| Formula | Space group | Functional | Highest longitudinal-optic (LO) polar mode frequency [cm⁻¹] |
|---|---|---|---|
| HgCd₂O₃ | #166 | r²SCAN | 714 |
| ScWO4 | Cmmm | r2SCAN+U and HSE06 | 868 |
| Ca₅Si₂N₆ | #12 | r²SCAN | 907 |
| Sr3MgGeN4 | Pnna | r²SCAN | 665 |
| InGeWO6 | P42nm | r2SCAN+U and HSE06 | 810 |
| ordered Mg₀.₅Zn₀.₅Te | #156 | r2SCAN and r2SCAN+rVV10 | 295 |
| RuSiP₃O₁₁ | #167 | r2SCAN and HSE06 | 1328 |
| NaCdSbS₃ | #15 | r²SCAN | 342 |
| stannite Ag₂CdSnS₄ | - | r2SCAN and r2SCAN+rVV10 | 357 |
| LaAuO₃ | #57 | r²SCAN | 682 |
| ordered Mg₀.₈Cd₀.₂S | #119 | r²SCAN | 422 |
| GdRuO₄ | #15 | r2SCAN and HSE06 | 770 |
| CrGeNbO₆ | #102 | r2SCAN+U and HSE06 | 823 |
| Cu₂SiS₃ | #44 | r²SCAN | 588 |
| ZnMn2O4 | I41/a | r2SCAN+U and HSE06 | 734 |
| ordered Hf₀.₇₅Ti₀.₂₅O₂ | #121 | r²SCAN | 792 |